Simulation summary

Compound; Space group; System; Method; Theoretical bandgap energy [eV]; measured
Be₂Cd₃STe₄; R3m; -; DFT-HSE06; 1.37; -
CaTe₅Zn₄; I-4m2; -; DFT-HSE06; 2.12; -
HgGaBr; P3m1; on the lattice of HgGaCl; HSE12; 0.20; -
Al₂NP; R3m; P = 7.5 GPa; vdW-DF2; 0.00; -
Al₃Ru₄Si; Pmmm; -; DFT-HSE06; 0.00; -
AgCo₂CuO₄; P-6m2; lattice parameters set to AgCuFe₂O₄ values; DFT-HSE06; 2.13; -
GaInSSe; P6₃mc; -; LDA (VWN); 0.62; -
Hf₂Sb; Fmmm; -; DFT-HSE06; 0.00; -
GeHg₃O₄; P1; -; MN12-SX; 2.71; -
IrMoRuSi₃; Pmm2; -; HISS; 0.00; -
AlCu₆Mg; P-6m2; -; HISS; 0.00; -
Pt₅Sr; P6/mmm; (10-10) plane strained biaxially by +2.4%; DFT-r2SCAN; 0.00; -
AcRbSeTe; R3m; lattice parameters set to KAcSeTe values; HSE03; 2.52; -
CsS₂Sc; R-3m; -; TASK; 2.82; -
Ca3In2Sn; Cmmm; -; DFT-r2SCAN; 0.00; -
C15 Co₂Nb; Fd-3m; +2% uniaxial strain parallel to [111]; DFT (LDA); 0.00; unstrained Co2Nb (MgCu2 type, Fd-3m): band gap = 0 eV (a metal, no gap)